Formula & Case & Theory & Remark & Transition level above valence band (0/-1) [eV] & Transition level below conduction band (0/-1) [eV] & Transition level above valence band (-1/-2) [eV] & Transition level below conduction band (-1/-2) [eV] \\
\hline
rhombohedral FOY & P atom occupying a F lattice site (PF) & r2SCAN with HSE06 band edges & a charge may not be stable; the host's gap may be too narrow & 3.95 & 2.69 & 4.17 & 2.47 \\